Relaxed structures from a DFT study of a P vacancy near the interface of HfO2 on In-terminated InP(001)

They can include metastable forms and reference structures, such as a clean host or a free molecule. Learned potentials proposed many of the starting structures, and made any amorphous part.

A periodic cell (H2Hf40In48O91P39, charge -4, net moment 1 μB), relaxed in r2SCAN:
220
Lattice="11.8136 0 0 0 11.8136 0 -0.8021 0.7051 27.9106" pbc="T T T"
O 1.312 1.63 0.213
In 9.166 5.594 0.188
In 11.683 8.834 0.281
In 5.264 9.247 0.276
In 8.651 0.145 0.638
In 11.519 3.122 0.798
In 2.721 0.113 1.18
P 7.165 4.518 1.445
P 3.977 7.546 1.637
P 9.998 7.533 1.635
P 1.279 4.85 1.713
P 4.287 1.934 1.804
P 6.879 10.535 1.817
P 1.02 10.358 2.012
P 9.974 1.665 2.128
In 5.613 6.021 3.014
In 8.442 9.02 3.189
In 2.657 3.333 3.292
In 11.486 6.144 3.282
In 5.552 0.227 3.378
In 8.409 3.235 3.366
In 2.596 8.867 3.417
In 11.496 0.182 3.536
P 6.983 7.518 4.626
P 9.978 4.662 4.719
P 4.18 4.757 4.7
P 7.038 1.671 4.828
P 1.2 1.782 4.751
P 9.93 10.433 4.76
P 4.043 10.513 4.763
P 1.144 7.441 4.897
In 2.603 0.254 6.24
In 5.504 3.182 6.218
In 8.505 6.125 6.188
In 5.517 8.967 6.215
In 8.569 0.187 6.289
In 11.445 8.985 6.257
In -0.032 3.589 6.445
In 2.37 5.617 6.502
P 10.114 1.733 7.602
P 3.987 7.481 7.633
P 4.009 1.773 7.729
P 7.02 4.637 7.702
P 10.029 7.474 7.732
P 1.105 10.545 7.689
P 7.054 10.456 7.655
In 2.319 3.633 8.873
In -0.069 5.696 8.889
In 5.541 12.012 9.017
In 8.563 3.108 9.093
In 2.564 8.986 9.137
In 11.478 0.253 9.187
In 5.505 6.125 9.176
In 8.572 8.996 9.152
P 4.076 10.559 10.526
P 7.042 1.605 10.551
P 1.191 1.824 10.555
P 10 4.622 10.565
P 1.034 7.509 10.594
P 3.981 4.679 10.677
P 7.061 7.56 10.651
P 10.071 10.444 10.671
In 5.498 3.103 11.917
In 2.623 12.093 11.946
In 5.549 9.107 11.986
In 8.521 11.915 12.011
In -0.294 3.252 12.059
In 8.55 6.012 12.072
In 2.492 6.173 12.173
In -0.329 8.901 12.233
P 9.985 1.68 13.418
P 6.965 4.512 13.441
P 1.31 10.555 13.492
P 4.132 1.656 13.577
P 4.079 7.742 13.552
P 7.026 10.492 13.561
P 9.968 7.338 13.722
P 0.923 4.779 13.768
In 2.809 3.45 14.721
In 5.602 6.147 14.749
In 11.365 11.874 14.673
In 8.303 2.896 14.819
In 8.398 8.885 14.968
In 5.763 12.127 15.018
In 2.953 9.425 15.079
O 10.164 10.21 15.187
O 3.985 5.081 15.607
In 11.052 5.989 15.712
O 7.214 1.49 15.95
O 9.507 4.3 15.882
O 7.078 7.166 15.89
O 4.481 10.653 16.038
H 2.173 8.972 16.557
O -0.377 7.939 16.724
O 2.522 3.087 16.807
O -0.185 11.822 16.762
Hf 10.71 9.855 17.04
O 0.975 5.648 17.145
O 8.62 9.045 17.158
Hf 3.139 5.11 17.427
O 5.07 1.168 17.651
O 7.007 3.623 17.704
Hf 8.942 4.088 17.77
O 6.831 11.24 17.801
O 9.128 2.045 17.914
O 10.278 5.758 17.917
O 3.013 7.117 17.856
Hf 7.199 7.404 17.857
O -0.004 2.807 17.98
Hf 4.847 10.874 17.959
Hf 7.116 1.52 18.143
Hf 3.39 2.024 18.249
Hf 0.991 7.556 18.217
O 5.833 8.809 18.27
O 9.76 11.127 18.324
Hf 10.942 1.069 18.374
O 4.405 3.86 18.363
O 5.482 6.316 18.375
O 0.587 9.547 18.358
O 2.929 11.79 18.427
Hf 0.09 4.551 18.798
O 7.86 5.606 18.921
Hf 8.118 10.172 19.027
O 2.059 4.851 19.225
Hf 6.002 4.566 19.442
Hf 4.26 7.67 19.424
O 8.524 7.979 19.397
O 3.995 9.781 19.537
O 9.944 4.139 19.591
O 0.466 11.899 19.621
Hf 1.88 10.432 19.679
O 6.312 2.59 19.851
O -0.195 6.856 19.874
O 7.736 12.272 19.907
Hf 9.54 6.326 19.986
O 2.156 8.184 19.956
O 3.086 2.474 20.166
O 10.411 1.487 20.517
O 4.159 5.632 20.517
O 6.811 9.81 20.628
O 9.513 10.131 20.612
O 5.01 12.11 20.674
O 0.323 4.068 20.792
Hf 2.33 4.312 21.186
O 0.558 9.89 21.347
Hf 10.974 11.472 21.262
Hf 6.774 1.406 21.408
O 4.86 8.009 21.388
Hf 4.987 10.22 21.446
Hf 10.255 3.285 21.466
O 6.508 5.003 21.473
O 2.848 11.079 21.503
O 9.319 5.222 21.709
Hf 1.003 7.782 21.73
Hf 3.394 1.257 21.774
O 8.253 2.741 22.039
Hf 8.223 9.902 22.126
O 1.994 2.681 22.328
Hf 5.027 6.138 22.34
O 1.837 5.976 22.385
O 5.02 2.102 22.529
O 8.231 7.983 22.495
O 6.715 11.396 22.601
O 0.457 12.26 22.617
O 9.69 11.217 22.841
O -0.46 7.715 22.944
O 2.287 8.739 23.009
O 3.941 4.532 23.064
O -0.587 3.362 23.224
Hf 7.886 4.623 23.157
Hf 1.649 10.681 23.277
O 4.627 10.173 23.429
O 2.746 0.745 23.759
O 6.546 6.068 23.839
Hf 0.779 2.065 23.931
O 4.049 6.809 24.136
O 6.581 3.282 24.328
O 9.123 5.949 24.292
O 8.057 9.852 24.267
O -0.037 10.024 24.309
Hf 4.626 3.011 24.423
Hf 2.252 5.669 24.463
Hf 8.076 7.749 24.485
O 8.992 3.454 24.56
Hf 6.258 10.887 24.617
O 2.225 3.582 24.698
O 10.874 0.897 24.75
O 0.204 5.9 24.807
O 6.032 8.468 24.759
Hf 3.749 8.796 24.842
Hf 9.897 10.803 24.821
O 5.237 0.896 24.923
Hf -0.079 8.044 24.922
O 2.469 10.366 25.137
Hf 10.447 4.67 25.202
O 7.978 12.061 25.2
O 1.988 7.594 25.346
O 9.82 8.579 25.363
Hf 7.854 2.159 25.606
Hf 5.533 6.555 25.725
O -0.033 3.215 25.817
Hf 3.422 12.085 25.797
O 1.452 1.209 25.927
O 4.946 4.625 25.903
O 4.853 10.432 26.106
O 3.742 2.372 26.377
O 7.401 6.857 26.359
O 4.264 7.791 26.65
Hf -0.614 1.205 26.658
Hf 1.872 3.238 26.704
O 2.218 5.21 26.692
O 10.65 11.079 26.768
O 9.437 2.068 26.916
O 9.846 5.055 27.118
O 0.149 8.186 27.063
O 6.729 2.252 27.265
In 1.851 7.075 27.656
O 3.141 11.588 27.75
In 5.139 3.502 27.82
H 8.55 11.232 27.843

A periodic cell (H2Hf40In48O91P39, charge -4, net moment 1 μB), relaxed in r2SCAN:
220
Lattice="11.8136 0 0 0 11.8136 0 -0.8021 0.7051 27.9106" pbc="T T T"
O 1.314 1.621 0.214
In 9.171 5.592 0.185
In 5.254 9.194 0.244
In 11.671 8.836 0.284
In 8.621 0.124 0.645
In 11.489 3.091 0.777
In 2.728 0.095 1.17
P 7.168 4.516 1.446
P 3.959 7.525 1.639
P 9.992 7.529 1.639
P 1.246 4.818 1.718
P 4.285 1.924 1.799
P 6.856 10.499 1.805
P 1.021 10.351 2.011
P 9.955 1.644 2.129
In 5.603 6.009 3.015
In 8.43 9.01 3.191
In 2.651 3.313 3.288
In 11.473 6.136 3.287
In 5.548 0.208 3.369
In 8.404 3.225 3.367
In 2.589 8.854 3.419
In 11.489 0.169 3.532
P 6.974 7.506 4.628
P 1.191 1.769 4.749
P 9.97 4.65 4.724
P 4.17 4.742 4.698
P 7.028 1.658 4.822
P 9.923 10.422 4.758
P 4.037 10.501 4.761
P 1.136 7.43 4.898
In 2.597 0.243 6.237
In 5.495 3.169 6.215
In 8.496 6.114 6.191
In 5.512 8.959 6.216
In 8.563 0.179 6.286
In 11.437 8.975 6.257
In -0.035 3.576 6.446
In 2.364 5.608 6.503
P 10.107 1.725 7.602
P 3.981 7.474 7.633
P 4.001 1.763 7.727
P 7.011 4.626 7.701
P 10.021 7.465 7.733
P 7.05 10.449 7.654
P 1.099 10.536 7.688
In 2.312 3.626 8.872
In -0.071 5.694 8.891
In 5.537 12.006 9.016
In 8.558 3.102 9.092
In 2.559 8.981 9.137
In 11.473 0.247 9.186
In 5.499 6.118 9.176
In 8.567 8.991 9.153
P 4.072 10.554 10.526
P 7.036 1.601 10.551
P 1.186 1.818 10.554
P 9.996 4.617 10.563
P 1.031 7.506 10.596
P 3.974 4.673 10.677
P 7.056 7.554 10.651
P 10.067 10.44 10.671
In 5.495 3.1 11.917
In 2.621 12.09 11.945
In 5.546 9.104 11.985
In 8.519 11.913 12.009
In -0.297 3.249 12.058
In 8.548 6.01 12.072
In 2.49 6.17 12.174
In -0.331 8.9 12.234
P 9.982 1.678 13.417
P 6.963 4.511 13.44
P 1.309 10.553 13.491
P 4.129 1.654 13.577
P 4.077 7.74 13.553
P 7.025 10.489 13.559
P 9.967 7.336 13.721
P 0.921 4.775 13.768
In 2.809 3.45 14.723
In 11.365 11.874 14.67
In 8.304 2.898 14.82
In 5.603 6.147 14.75
In 8.4 8.885 14.967
In 5.764 12.128 15.015
In 2.953 9.425 15.079
O 10.166 10.209 15.185
O 3.985 5.081 15.608
In 11.055 5.99 15.712
O 7.215 1.491 15.948
O 9.508 4.302 15.882
O 7.079 7.167 15.89
O 4.483 10.655 16.036
H 2.175 8.977 16.559
O -0.372 7.94 16.723
O 2.525 3.088 16.81
O -0.182 11.824 16.759
Hf 10.714 9.857 17.038
O 0.979 5.649 17.146
O 8.623 9.046 17.156
Hf 3.142 5.113 17.429
O 5.073 1.17 17.651
O 7.011 3.626 17.703
Hf 8.946 4.091 17.77
O 6.833 11.243 17.799
O 9.131 2.048 17.912
O 10.282 5.76 17.916
O 3.016 7.12 17.857
Hf 7.202 7.406 17.856
O -0.003 2.81 17.979
Hf 4.849 10.876 17.957
Hf 7.119 1.523 18.142
Hf 0.994 7.558 18.218
Hf 3.394 2.026 18.251
O 5.837 8.812 18.27
O 9.761 11.13 18.319
Hf 10.945 1.071 18.372
O 4.408 3.863 18.365
O 5.485 6.319 18.376
O 0.588 9.549 18.36
O 2.932 11.792 18.426
Hf 0.094 4.553 18.799
O 7.864 5.609 18.922
Hf 8.121 10.176 19.024
O 2.062 4.857 19.228
Hf 6.005 4.57 19.444
Hf 4.263 7.673 19.425
O 8.528 7.982 19.396
O 3.999 9.784 19.536
O 9.948 4.142 19.592
O 0.469 11.901 19.619
Hf 1.884 10.435 19.679
O 6.315 2.594 19.849
O -0.192 6.858 19.875
O 7.739 12.277 19.904
Hf 9.543 6.33 19.986
O 2.16 8.187 19.957
O 3.088 2.477 20.168
O 10.415 1.492 20.517
O 4.163 5.636 20.519
O 6.816 9.814 20.626
O 9.519 10.138 20.608
O 5.014 12.116 20.674
O 0.328 4.072 20.794
Hf 2.335 4.319 21.189
O 0.563 9.895 21.349
Hf 10.981 11.477 21.261
Hf 6.78 1.411 21.407
O 4.863 8.013 21.388
Hf 4.992 10.225 21.443
Hf 10.261 3.29 21.467
O 6.512 5.008 21.474
O 2.853 11.085 21.501
O 9.324 5.226 21.709
Hf 1.01 7.785 21.733
Hf 3.401 1.263 21.776
O 8.257 2.745 22.038
Hf 8.23 9.907 22.122
O 2.003 2.689 22.333
Hf 5.032 6.143 22.344
O 1.846 5.981 22.392
O 5.027 2.11 22.53
O 8.244 7.988 22.49
O 6.722 11.402 22.596
O 0.464 12.268 22.616
O 9.696 11.222 22.839
O -0.452 7.718 22.947
O 2.29 8.743 23.013
O 3.95 4.538 23.069
O -0.579 3.371 23.227
Hf 7.89 4.626 23.159
Hf 1.655 10.688 23.275
O 4.632 10.18 23.424
O 2.751 0.749 23.759
O 6.553 6.072 23.84
Hf 0.788 2.072 23.933
O 4.055 6.817 24.145
O 6.59 3.289 24.34
O 9.129 5.952 24.29
O 8.063 9.86 24.262
O -0.029 10.031 24.309
Hf 4.634 3.018 24.426
Hf 2.261 5.677 24.476
Hf 8.085 7.755 24.479
O 9.001 3.455 24.555
Hf 6.265 10.897 24.61
O 10.881 0.901 24.748
O 2.236 3.587 24.705
O 6.044 8.472 24.746
O 0.213 5.907 24.811
Hf 3.756 8.804 24.841
Hf 9.902 10.806 24.818
O 5.242 0.904 24.918
Hf -0.066 8.051 24.923
O 2.474 10.372 25.134
Hf 10.456 4.672 25.194
O 7.987 12.071 25.197
O 1.997 7.6 25.362
O 9.828 8.587 25.354
Hf 7.868 2.166 25.614
Hf 5.544 6.569 25.728
O -0.024 3.218 25.819
Hf 3.431 12.088 25.797
O 1.459 1.211 25.929
O 4.946 4.638 25.907
O 4.863 10.441 26.093
O 3.75 2.373 26.381
O 7.412 6.866 26.357
Hf -0.606 1.203 26.656
Hf 1.876 3.236 26.711
O 2.216 5.21 26.703
O 4.302 7.83 26.658
O 10.65 11.079 26.767
O 9.454 2.083 26.923
O 9.845 5.053 27.109
O 0.128 8.176 27.069
O 6.733 2.251 27.268
In 1.787 7.039 27.703
O 3.146 11.566 27.743
In 5.143 3.506 27.819
H 8.541 11.237 27.822

A periodic cell (H2Hf40In48O91P39, charge -3), relaxed in r2SCAN:
220
Lattice="11.8136 0 0 0 11.8136 0 -0.8021 0.7051 27.9106" pbc="T T T"
O 1.321 1.609 0.221
In 9.157 5.601 0.194
In 11.711 8.831 0.282
In 5.271 9.277 0.286
In 8.671 0.141 0.62
In 11.528 3.118 0.804
In 2.715 0.104 1.187
P 7.164 4.502 1.45
P 10.027 7.527 1.641
P 3.999 7.557 1.646
P 1.309 4.846 1.688
P 4.296 1.91 1.823
P 6.902 10.54 1.825
P 9.989 1.644 2.133
P 1.039 10.331 2.052
In 5.653 6.047 2.994
In 8.466 9.013 3.183
In 2.652 3.32 3.271
In 11.523 6.121 3.262
In 5.562 0.215 3.383
In 8.402 3.2 3.352
In 2.623 8.848 3.451
In 11.505 0.168 3.554
P 4.243 4.713 4.642
P 7.004 7.527 4.637
P 9.953 4.674 4.673
P 7.051 1.648 4.843
P 1.186 1.8 4.768
P 9.959 10.394 4.779
P 4.044 10.529 4.788
P 1.181 7.381 4.927
In 5.524 3.17 6.222
In 8.519 6.117 6.19
In 5.537 8.987 6.213
In 8.586 0.159 6.284
In 2.598 0.281 6.255
In 11.484 8.949 6.274
In -0.108 3.618 6.379
In 2.523 5.58 6.433
P 10.105 1.733 7.592
P 4.019 7.494 7.633
P 3.961 1.849 7.748
P 7.028 4.639 7.701
P 1.114 10.547 7.69
P 7.065 10.458 7.677
P 10.091 7.407 7.753
In 2.358 3.824 8.926
In -0.127 5.599 9.018
In 5.51 12.036 9.011
In 8.541 3.086 9.086
In 2.565 8.982 9.131
In 11.492 0.273 9.175
In 5.544 6.15 9.179
In 8.617 8.982 9.153
P 1.207 1.89 10.498
P 4.068 10.563 10.514
P 7.03 1.595 10.551
P 9.937 4.57 10.618
P 1.033 7.496 10.582
P 4.032 4.734 10.714
P 7.084 7.582 10.655
P 10.089 10.463 10.66
In 2.619 0.315 11.905
In 5.509 3.098 11.93
In 5.554 9.127 11.982
In 8.522 11.912 12.011
In -0.288 3.238 12.075
In 8.532 6.028 12.102
In 2.492 6.196 12.197
In -0.329 8.91 12.221
P 9.984 1.673 13.421
P 1.309 10.581 13.45
P 6.958 4.517 13.455
P 4.086 7.763 13.547
P 4.122 1.659 13.568
P 7.028 10.499 13.562
P 9.977 7.348 13.72
P 0.922 4.783 13.763
In 2.808 3.457 14.722
In 11.36 11.864 14.675
In 8.307 2.898 14.824
In 5.593 6.158 14.759
In 8.397 8.887 14.973
In 5.756 12.133 15.021
In 2.948 9.45 15.057
O 10.169 10.199 15.185
O 3.975 5.091 15.601
In 11.047 5.992 15.724
O 7.21 1.494 15.941
O 9.507 4.305 15.881
O 7.077 7.175 15.884
O 4.475 10.661 16.03
H 2.14 8.989 16.512
O -0.385 7.934 16.728
O 2.52 3.092 16.8
O -0.188 11.818 16.759
Hf 10.709 9.852 17.045
O 0.969 5.646 17.141
O 8.616 9.044 17.157
Hf 3.138 5.118 17.429
O 5.065 1.169 17.641
O 7.003 3.623 17.7
Hf 8.937 4.088 17.771
O 3.004 7.129 17.847
O 6.825 11.242 17.797
O 9.123 2.045 17.908
O 10.274 5.757 17.917
Hf 7.194 7.405 17.857
O -0.007 2.803 17.977
Hf 4.841 10.875 17.956
Hf 7.111 1.521 18.143
Hf 3.386 2.026 18.243
Hf 0.983 7.55 18.223
O 5.83 8.81 18.271
O 9.757 11.123 18.326
Hf 10.937 1.067 18.375
O 4.4 3.86 18.358
O 5.472 6.315 18.364
O 0.59 9.543 18.352
O 2.926 11.79 18.425
Hf 0.085 4.546 18.796
O 7.853 5.607 18.92
Hf 8.111 10.174 19.03
O 2.053 4.86 19.221
Hf 5.996 4.566 19.441
Hf 4.254 7.671 19.421
O 8.517 7.979 19.398
O 3.991 9.781 19.534
O 9.937 4.139 19.591
O 0.459 11.895 19.62
Hf 1.876 10.432 19.678
O 6.308 2.591 19.848
O -0.202 6.857 19.879
O 7.731 12.273 19.904
Hf 9.534 6.325 19.988
O 2.152 8.182 19.956
O 3.083 2.475 20.161
O 10.404 1.485 20.516
O 4.158 5.628 20.512
O 6.806 9.811 20.631
O 9.503 10.13 20.616
O 5.008 12.109 20.671
O 0.32 4.062 20.787
Hf 2.326 4.306 21.179
O 0.551 9.889 21.347
Hf 10.965 11.469 21.261
Hf 6.771 1.406 21.407
O 4.856 8.006 21.384
Hf 4.982 10.219 21.442
Hf 10.251 3.284 21.466
O 6.506 5.002 21.474
O 2.842 11.08 21.5
O 9.316 5.224 21.713
Hf 0.998 7.784 21.727
Hf 3.389 1.255 21.769
O 8.25 2.741 22.04
Hf 8.216 9.9 22.133
O 1.988 2.677 22.324
Hf 5.024 6.135 22.336
O 1.828 5.974 22.377
O 5.015 2.098 22.528
O 8.215 7.981 22.508
O 6.716 11.4 22.605
O 0.448 12.258 22.617
O 9.688 11.205 22.849
O -0.462 7.717 22.947
O 2.296 8.744 22.996
O 3.932 4.527 23.06
O -0.593 3.36 23.226
Hf 7.883 4.624 23.157
Hf 1.64 10.679 23.274
O 4.631 10.174 23.428
O 2.741 0.741 23.756
O 6.537 6.062 23.846
Hf 0.771 2.062 23.924
O 4.041 6.798 24.131
O 6.577 3.275 24.324
O 9.113 5.953 24.304
O 8.045 9.849 24.279
O -0.044 10.02 24.315
Hf 4.622 3.006 24.417
Hf 2.238 5.663 24.441
Hf 8.061 7.748 24.496
O 8.988 3.456 24.565
Hf 6.251 10.893 24.621
O 2.211 3.579 24.693
O 10.86 0.897 24.752
O 0.191 5.896 24.813
O 6.01 8.458 24.774
Hf 3.745 8.792 24.822
Hf 9.891 10.802 24.828
O 5.227 0.897 24.926
Hf -0.094 8.04 24.923
O 2.466 10.362 25.131
Hf 10.434 4.676 25.218
O 7.972 12.063 25.206
O 1.977 7.593 25.314
O 9.81 8.575 25.381
Hf 7.847 2.161 25.605
Hf 5.516 6.544 25.724
O -0.047 3.221 25.835
Hf 3.409 12.083 25.792
O 1.442 1.212 25.918
O 4.955 4.612 25.911
O 4.847 10.43 26.113
O 3.73 2.372 26.381
O 7.379 6.857 26.375
Hf -0.618 1.207 26.656
Hf 1.863 3.245 26.697
O 2.23 5.213 26.682
O 4.212 7.762 26.65
O 10.661 11.08 26.78
O 9.427 2.061 26.927
O 9.827 5.054 27.139
O 0.189 8.198 27.067
O 6.727 2.249 27.272
In 1.944 7.119 27.589
O 3.126 11.588 27.748
In 5.128 3.485 27.816
H 8.545 11.209 27.838

A periodic cell (H2Hf40In48O91P39, charge -1), relaxed in r2SCAN:
220
Lattice="11.8136 0 0 0 11.8136 0 -0.8021 0.7051 27.9106" pbc="T T T"
O 1.328 1.632 0.222
In 9.107 5.59 0.226
In 11.684 8.824 0.266
In 5.269 9.282 0.271
H 9.668 10.501 0.35
In 8.78 0.189 0.633
In 11.576 3.159 0.798
In 2.727 0.157 1.173
P 7.166 4.493 1.626
P 4.019 7.54 1.644
P 1.35 4.872 1.708
P 10.06 7.465 1.684
P 6.942 10.56 1.75
P 4.303 1.957 1.872
P 1.047 10.364 2.002
P 10.026 1.742 2.156
In 5.557 6.032 3.125
In 8.464 8.991 3.098
In 5.624 0.243 3.32
In 2.654 3.378 3.317
In 11.555 6.057 3.306
In 2.662 8.904 3.35
In 11.491 0.163 3.474
In 8.539 3.253 3.499
P 7.082 7.474 4.63
P 1.281 1.677 4.715
P 4.146 10.485 4.715
P 9.893 10.457 4.697
P 7.027 1.715 4.843
P 1.121 7.564 4.827
P 4.003 4.827 4.904
P 10.216 4.576 4.955
In 8.515 0.161 6.226
In 5.504 3.236 6.227
In 8.581 6.08 6.217
In 5.635 8.977 6.153
In 11.43 9.094 6.196
In 2.687 11.966 6.194
In 0.023 3.025 6.555
In 2.316 6.186 6.641
P 10.027 1.568 7.697
P 4.072 1.702 7.664
P 7.054 4.639 7.707
P 4.133 7.64 7.72
P 10.03 7.58 7.675
P 1.134 10.549 7.68
P 7.075 10.458 7.666
In 2.174 3.117 8.74
In 0.077 6.18 8.812
In 8.616 3.158 9.111
In 5.616 12.034 9.053
In 5.501 6.064 9.188
In 8.545 8.988 9.186
In 2.644 9.117 9.183
In 11.448 11.927 9.249
P 3.798 4.569 10.444
P 10.228 4.705 10.379
P 1.117 1.696 10.619
P 7.088 1.658 10.552
P 7.061 7.508 10.638
P 4.162 10.614 10.573
P 1.143 7.644 10.651
P 10.027 10.389 10.732
In 5.419 3.122 11.822
In 8.66 5.999 11.979
In 5.589 9.079 12.011
In 2.672 12.08 12.008
In -0.275 3.289 12.054
In 2.516 6.108 12.132
In 8.511 11.932 12.05
In -0.344 8.912 12.318
P 6.971 4.526 13.288
P 9.984 1.721 13.396
P 4.089 7.694 13.505
P 1.306 10.565 13.502
P 4.154 1.688 13.564
P 7.024 10.493 13.574
P 0.943 4.789 13.744
P 9.971 7.312 13.717
In 2.817 3.461 14.727
In 5.637 6.123 14.722
In 11.338 11.894 14.676
In 8.253 2.921 14.779
In 8.396 8.877 14.976
In 5.749 12.126 15.042
In 2.962 9.381 15.055
O 10.171 10.197 15.155
O 4.019 5.072 15.592
O 9.44 4.314 15.845
In 11.017 5.998 15.751
O 7.201 1.511 15.916
O 7.078 7.156 15.868
O 4.46 10.634 16.01
H 2.14 8.907 16.493
O -0.403 7.942 16.716
O -0.209 11.831 16.745
O 2.515 3.093 16.79
Hf 10.704 9.862 17.031
O 0.964 5.655 17.118
O 8.609 9.04 17.14
Hf 3.148 5.118 17.42
O 5.053 1.16 17.608
O 6.985 3.62 17.697
Hf 8.92 4.08 17.754
O 3.001 7.12 17.848
Hf 7.183 7.399 17.85
O 6.813 11.241 17.782
O 9.1 2.04 17.905
O -0.047 2.816 17.945
O 10.261 5.743 17.873
Hf 4.829 10.862 17.943
Hf 7.095 1.521 18.144
Hf 3.382 2.024 18.235
Hf 0.978 7.556 18.208
O 5.818 8.808 18.257
O 0.593 9.553 18.323
O 9.747 11.12 18.316
Hf 10.917 1.075 18.372
O 4.396 3.855 18.353
O 5.463 6.312 18.368
O 2.922 11.787 18.415
Hf 0.073 4.552 18.776
O 7.845 5.603 18.913
Hf 8.099 10.173 19.024
O 2.047 4.841 19.193
Hf 5.987 4.563 19.445
Hf 4.246 7.672 19.421
O 8.498 7.978 19.386
O 3.983 9.781 19.531
O 9.924 4.157 19.581
O 0.444 11.898 19.611
Hf 1.863 10.441 19.67
O 6.296 2.586 19.847
O -0.218 6.849 19.85
O 2.137 8.186 19.944
O 7.717 12.27 19.897
Hf 9.517 6.322 19.988
O 3.077 2.47 20.155
O 10.388 1.491 20.505
O 4.145 5.609 20.517
O 6.792 9.815 20.629
O 9.49 10.129 20.61
O 5.001 12.113 20.68
O 0.308 4.062 20.769
Hf 2.309 4.299 21.154
O 0.537 9.893 21.339
Hf 10.949 11.473 21.254
Hf 6.763 1.402 21.409
O 4.843 7.998 21.383
Hf 4.966 10.22 21.436
Hf 10.236 3.291 21.456
O 6.497 5 21.484
O 2.828 11.089 21.494
O 9.3 5.228 21.714
Hf 0.992 7.794 21.717
Hf 3.382 1.261 21.772
O 8.239 2.745 22.052
Hf 8.203 9.898 22.128
O 1.975 2.682 22.317
Hf 5.012 6.128 22.337
O 1.825 5.974 22.361
O 5.009 2.101 22.541
O 8.199 7.978 22.515
O 6.716 11.407 22.617
O 0.43 12.262 22.615
O 9.668 11.218 22.842
O -0.467 7.709 22.94
O 2.294 8.753 22.979
O 3.931 4.529 23.101
O -0.617 3.362 23.219
Hf 7.871 4.618 23.166
Hf 1.625 10.685 23.265
O 4.62 10.177 23.423
O 2.731 0.747 23.757
Hf 0.748 2.068 23.911
O 6.522 6.061 23.863
O 4.029 6.801 24.135
O 6.565 3.277 24.343
O 9.09 5.949 24.315
O 8.042 9.847 24.271
O -0.062 10.013 24.296
Hf 4.621 3.001 24.427
Hf 2.215 5.667 24.41
Hf 8.043 7.748 24.499
O 8.973 3.445 24.603
Hf 6.244 10.877 24.625
O 2.175 3.587 24.686
O 10.835 0.906 24.754
O 0.17 5.891 24.817
O 6.001 8.475 24.792
Hf 3.727 8.803 24.799
Hf 9.884 10.798 24.817
O 5.224 0.9 24.942
Hf -0.118 8.034 24.915
O 2.448 10.367 25.127
Hf 10.408 4.682 25.239
O 1.956 7.6 25.28
O 7.95 12.023 25.295
O 9.794 8.567 25.396
Hf 7.821 2.143 25.62
Hf 5.494 6.545 25.724
Hf 3.396 12.089 25.788
O 1.428 1.218 25.917
O -0.083 3.224 25.853
O 4.989 4.616 25.999
O 4.821 10.43 26.109
O 3.716 2.384 26.395
O 7.346 6.86 26.41
Hf -0.616 1.195 26.651
Hf 1.852 3.266 26.676
O 2.225 5.229 26.68
O 4.17 7.767 26.65
O 10.678 11.062 26.754
O 9.399 2 26.967
O 0.201 8.205 27.07
O 9.796 5.057 27.171
O 6.741 2.264 27.31
In 1.995 7.164 27.524
O 3.129 11.607 27.761
In 5.144 3.488 27.861
